Computed values

Q: What does DFT-HSE06 give for Ag2InSn2 (P-1)?
A: The calculated band gap is 0.0 eV.

Q: What does DFT-r2SCAN give for Eu3PaO6 (R-3)?
A: The volume per atom is 17 Å³/atom.

Task: estimate the DFT-r2SCAN result for Fe3ZnN (R-3m) (remark: metallic, and in good metals electrons carry most of the heat).
Answer: bulk/shear modulus ratio 2.18, P-wave velocity V_P 6.05 km s⁻¹, speed of sound (transverse waves) 3.23 km s⁻¹, average sound velocity 3.61 km s⁻¹, T_D 481 K and lower limit of lattice thermal conductivity 1.4 W/(m·K)

Task: estimate the DFT-r2SCAN result for Sc5Ti3N8 (R-3m).
Answer: orbital-resolved DOS at E_F for Sc 3d (eV⁻¹ per Sc atom) 0.24, orbital-resolved DOS at E_F for Ti 3d (eV⁻¹ per Ti atom) 0.80 and orbital-resolved DOS at E_F for N 2p (eV⁻¹ per N atom) 0.081